Calculated properties

fluorinated monoclinic ZrO2(-111), with 18.0 F per nm², ligand transfer F* + In(CH3)3 → CH3* + InF(CH3)2, which hands CH3 to a top Zr atom (originally bonded to 5 F and 3 O), 1.33 nm² cell by r2SCAN+rVV10 (remark: the starting site has a lower form; the surface is metastable, as it has a lower form) => length of the newly formed C-Zr bond in the product 2.21 Å